Crystal, Symmetry, Theory, Result
Ga₂Pt₄MgY, "R3̄m, rhombohedral", DFT (r2SCAN), elastic constant (C11) 234 GPa; elastic constant (C12) 138 GPa; elastic constant (C13) 103 GPa; elastic constant (C33) 148 GPa; elastic constant (C44) 47.3 GPa; elastic constant (C14) -15.9 GPa
AlIrMnTa, "F4̄3m, cubic", DFT (r2SCAN), elastic constant (C11) 432 GPa; elastic constant (C12) 164 GPa; elastic constant (C44) 149 GPa